Calculated properties

compound & symmetry & system & method & remark & result & lab value \\
\hline
L12 GeMn$_{3}$ & #221 & uniaxial strain ε = +1.2% along [001] & r2SCAN meta-GGA & - & lowest optical phonon at the zone centre (negative if imaginary) 177.8 cm⁻¹ & - \\
ScCu$_{4}$Zn intermetallic & #216 & - & SCAN+rVV10 & - & volume 13.2 Å³/atom & - \\
Rb2AsCl5 & I4mm & on the lattice of Rb2AsBr5 & DFT (PBEsol) & without LO-TO splitting & top optical phonon 363 cm-1 & - \\
GeLiNO & #59 & - & r2SCAN meta-GGA & - & lowest optical phonon at the zone centre (negative if imaginary) 191.0 cm⁻¹ & - \\
RbLi2F3 & Immm & - & AM05 & doubtful: it relaxed to a cell whose proportions differ from the given one's by over 8% & volume 12.5 Å³/atom & - \\
cesium indium telluride CsInTe$_{2}$ & #5 & - & B3PW91 & - & calculated band gap 2.65 eV & CsInTe2 (I4/mcm): band gap = 2.16 eV \\
V4MgC2Sb & P-6m2 & - & DFT (PBEsol) & without LO-TO splitting & top optical phonon 696 cm-1 & - \\
Ba$_{2}$Ag intermetallic & #139 & - & BEEF-vdW & - & resistivity times mean free path, ρλ (in the basal plane) 18.56 10⁻¹⁶ Ω m²; resistivity times mean free path, ρλ (along c) 22.66 10⁻¹⁶ Ω m² & - \\
GeSTl$_{2}$ & #122 & - & DFT-LDA & - & lowest optical phonon at the zone centre (negative if imaginary) 26.73 cm⁻¹ & - \\
N$_{2}$O & #62 & P = 2 GPa & DD-RSH-CAM & - & calculated band gap 10.75 eV & - \\
SrPtGe3 & I4mm & +2.4% uniaxial strain along [001] & DFT (PBEsol) & - & calculated band gap 0.00 eV & unstrained SrPtGe3 (BaNiSn3 type, I4mm): band gap = 0 eV (a metal, no gap) \\
ZnInGaSe3Te & P1 & - & HSE12 & - & calculated band gap 2.22 eV & - \\
barium beryllium nitride Ba$_{2}$BeN$_{2}$ & #139 & uniaxial strain ε = -0.75% along [100] & r2SCAN meta-GGA & - & lowest optical phonon at the zone centre (negative if imaginary) 71.63 cm⁻¹ & - \\
SnTaNbO6 & Cm & -1% biaxial strain in the (001) plane & DFT-LDA & - & calculated smallest direct gap 2.763 eV & - \\
MoAu3 & R-3m & on the lattice of MoPd3 & LDA+SOC & - & density of states within about 0.2 eV of the Fermi level 0.604 states/eV per atom & - \\
Mg2ZnO3 & Cc & - & r2SCAN meta-GGA & without LO-TO splitting & top optical phonon 554 cm-1 & - \\
ordered AlP$_{0.2}$As$_{0.8}$ & #160 & in the unit cell of Ga$_{5}$PAs$_{4}$ & optB88-vdW & - & calculated smallest direct gap 2.207 eV & - \\
cobalt aluminum germanide Co$_{2}$AlGe & #123 & in the unit cell of Co$_{2}$AlSi & LAK & - & calculated band gap 0.00 eV & - \\
nickel germanide Ni$_{2}$Ge & #194 & +1% isotropic strain within the (11-20) plane & r2SCAN+rVV10 & - & density of states within about 0.2 eV of the Fermi level 0.587 states/eV per atom; energy relative to the unstrained cell 1.833 meV/atom; mean in-plane stress, positive in tension 2.322 GPa & - \\
SnC & P42/mnm & -0.5% uniaxial strain along [001] & r2SCAN+D3(BJ)-ATM & - & volume 16.7 Å³/atom & - \\
Sc2ZnSnO6 & R3 & - & PBEsol+U & - & mean electron mass 0.44 m_e & - \\
nickel aluminum sulfide NiAl$_{2}$S$_{4}$ & #12 & in the unit cell of NiGa$_{2}$S$_{4}$ & BEEF-vdW & - & calculated band gap 0.42 eV & - \\
barium sodium nitride BaNaN & #107 & - & HSE06 hybrid DFT & - & calculated smallest direct gap 1.298 eV; hole mass (harmonic mean over directions) 0.669 m_e & - \\
ordered Sn$_{0.25}$Ge$_{0.625}$Si$_{0.125}$ & #156 & uniaxial strain ε = +3% along [0001] & r2SCAN meta-GGA & - & lattice constant a 4.136 Å; lattice constant c 14.04 Å; density 5.020 g/cm³; mean distance to the nearest neighbour 2.516 Å; shortest distance from Sn to its first shell of neighbours 2.577 Å; longest distance from Sn to its first shell of neighbours 2.725 Å & - \\